Simulation summary

thermal ALD of Mo on Mo(111) from MoF6, then B2H6, doses: 10 Pa for 2 s then 100 Pa for 10 s, with 5 s purges
functional: a mean-field microkinetic model on RPBE//rev-vdW-DF2 (worse than guessing on published processes)
remark: this model missed its lab check; saturation is unsure, as dense layers rebuild the surface; etching; that may be false, as this functional puts deposition too far uphill
net Mo growth per cycle (200 °C): -200 atoms/nm²
net Mo growth per cycle (300 °C): -110 atoms/nm²
net Mo growth per cycle (400 °C): -400 atoms/nm²